r2SCAN+rVV10 predicts that the band of the rock of SiH2 bonded to Si (mixed with the wag of SiH2 bonded to Si; one mode per cell) at the reacting site after the step Si2H6(g) → Si2H5* + H* (at the two atoms of one dimer (bare Si and bare Si)) on clean Si0.75Ge0.25(001)-2×1 (simulation cell of 2.4 nm²) (remark: the product may have lower forms) has a share of the assigned vibration in the band of 45 %.
rev-vdW-DF2 predicts that the reaction Hf(HN(CH3)2)(N(CH3)2)N* → Hf(N(CH3)2)N* + HN(CH3)2* on Hf/N-terminated HfN(100) (remark: this method puts whole depositions too far uphill; the program warned about an electronic state) has a ΔE of reaction with adsorbates at infinite separation of 0.25 eV.
DFT-r2SCAN predicts that a Zn atom (bonded to 4 O; 3.73 Å from the defect) at interstitial H (charge +1; as a hydroxyl; nearest metals In at 2.6 Å, In at 2.8 Å, Ga at 2.8 Å, In at 2.9 Å and Ga at 3.1 Å) in a-InGaZnO (In:Ga:Zn = 2:1:1) (remark: such values missed their lab check; a learned potential made the glass) has a C_Q(⁶⁷Zn) of -13.9 MHz and an EFG tensor asymmetry of 0.83.
rev-vdW-DF2 predicts that CCN adsorbed on CoAl(110) exposing both Al and Co atoms has a sum of net atomic Bader charges over the adsorbate of -1.02 e, a ΔΦ upon adsorption (1 adsorbate per 0.91 nm²) of 0.98 eV and a maximum harmonic vibrational wavenumber of the adsorbate of 2121 cm^-1.